Simulation summary

1. Ir [Fm-3m], Mn-N pair (Mn on Ir's site and interstitial N), 108-site supercell, 4.22 Å apart, sharing 1 host neighbour, N beside 4 Ir: r2SCAN (remark: the functionals find different magnetic states) magnetic moment on the Mn atom 3.46 Bohr magnetons, magnetic moment on the N atom 0.01 Bohr magnetons
2. the reaction CH2OH* → CH2* + OH* on Al/Cu-terminated θ-CuAl2(101): r²SCAN+rVV10//rev-vdW-DF2 (remark: not checked against measurements) surface reaction energy ΔE, each adsorbate in its own cell -1.31 eV
3. bixbyite diindium trioxide [#206], Al substituting for In neighboring Zn substituting for In, charge 0, spin 1/2, on the In site with 6 O at a mean 2.18 Å and the In site with 6 O at a mean 2.19 Å, about C1 symmetry, nucleus: In with 6 O at 2.11 to 2.28 Å, 4.69 Å from the atom with the most spin: PBEsol on HSE06 geometries (remark: a lower, rearranged state exists) quadrupolar coupling constant C_Q of ¹¹⁵In -154 MHz, atomic spin population (Voronoi partitioning) 0.002 electrons
4. hydroxylated α-Al2O3(1-102), with 4.1 terminal OH and 4.1 bridging OH per nm², those unreacted O-H bonds that were held in place (2 per cell) around the step O-H* + HfCl4 → O-HfCl3* + HCl, 1.2 nm² cell: finite-field PBEsol (remark: not checked against measurements; the product may have lower forms; each bond is taken as a local mode) combined infrared band strength of their stretches following the step, for polarisation normal to the surface 154 km/mol